DFT results

According to transition-state theory on ωB97M-V//r²SCAN+rVV10, the reaction O-H* + Hf(NMe2)4 → O-Hf(NMe2)3* + HNMe2 (Hf(NMe2)4 = tetrakis(dimethylamido)hafnium) on methylated a-SiO2 slab modeling SiOCH, bearing 2.8 Si-CH3 groups and 1.4 OH groups per nm² (cell footprint 1.45 nm², gas pressure set to 10 Pa) (remark: not checked against measurements; an upper limit; one patch of a glass that a learned potential made; the slab may have a lower form) has an E_A (Arrhenius) for volatile product desorption at 250 °C of 0.75 eV and a log10 of the rate coefficient for desorption of the gaseous product in s⁻¹ at 250 °C of 10.5.
According to transition-state theory on ωB97M-V//r²SCAN+rVV10, the reaction NH2* + benzotriazole → C6H4N3* + NH3 on amorphous Si3N4 with 4.3×10¹⁴ cm⁻² NH2 and 4.3×10¹⁴ cm⁻² NH (cell footprint 1.16 nm², gas pressure set to 10 Pa) (remark: not checked against measurements; its edge-sharing tetrahedra may be unusually reactive; one patch of a glass that a learned potential made; the slab has a lower form) has an E_A (Arrhenius) for volatile product desorption at 250 °C of 0.41 eV and a log10 of the rate coefficient for desorption of the gaseous product in s⁻¹ at 250 °C of 10.9.
According to transition-state theory on optB88-vdW//r²SCAN+rVV10, the reaction O-H* + HfI4 → O-HfI3* + HI on a-Al2O3 (7.2 OH/nm²) (cell footprint 1.11 nm², gas pressure set to 10 Pa) (remark: not checked against measurements; one patch of a glass that a learned potential made; other bonds change too; the slab has a lower form) has an E_A (Arrhenius) for volatile product desorption at 250 °C of 0.46 eV and a log10 of the rate coefficient for desorption of the gaseous product in s⁻¹ at 250 °C of 10.7.
According to transition-state theory on optB88-vdW//r²SCAN+rVV10, the reaction O-H* + SiMe2(nBu)(NMe2) → O-SiMe2(nBu)* + HNMe2 (SiMe2(nBu)(NMe2) = butyl(dimethylamino)dimethylsilane) on a-HfO2 (6.7 OH/nm²) (cell footprint 1.19 nm², gas pressure set to 10 Pa) (remark: not checked against measurements; one patch of a glass that a learned potential made) has an E_A (Arrhenius) for volatile product desorption at 250 °C of 0.87 eV and a log10 of the rate coefficient for desorption of the gaseous product in s⁻¹ at 250 °C of 8.1.